fluorinated bixbyite In₂O₃(111) slab with a bridging F surface density of 3.4 nm⁻², etch step *InF2 + *O + HF(g) + HF(g) → *InF2-F + *O-H + HF(g) (HF splitting its H-F bond over InF2 and O, with a second HF as the proton's relay), computational cell spanning 1.78 nm² in the surface plane by r²SCAN+rVV10 -> zero-point energy correction to the co-adsorption energy of the two reactant molecules 0.15 eV, ZPE contribution to the overall reaction energy (reactants and products both separated) 0.11 eV
clean (110) surface of tungsten, surface W atom (bonded to 10 W, and to Cl of the adsorbate; level with the adsorbate-free surface's top heavy atom; one of 6 alike) beside intact adsorbed MoCl5, adsorbed at an areal density of 0.88/nm² by PBEsol ΔSCF on r²SCAN+rVV10 geometries (remark: its lab check passed, but had no case like this; may be in another magnetic state; at best metastable, as a reacted form is lower) -> Fermi-referenced W 4f7/2 XPS binding energy calibrated to a single measured peak 31.25 eV, XPS chemical shift of W 4f7/2 from the substrate component -0.14 eV
HfF4 adsorbed on bare TiN(100), coverage 0.86 per nm², intact by rev-vdW-DF2 -> shortest adsorbate–surface Hf–N distance 1.98 angstrom
pair of neutral V and Pt atoms in vacuum, lowest electronic state found, relative to the separated-atom limit by scalar-relativistic MP2 (remark: not checked against measurements) -> E_int at R = 0.35 Å 6661.0 eV, E_int at R = 0.4 Å 4539.8 eV, E_int at R = 0.45 Å 3181.0 eV, E_int at R = 0.5 Å 2294.1 eV, E_int at R = 0.6 Å 1260.5 eV, E_int at R = 0.7 Å 704.0 eV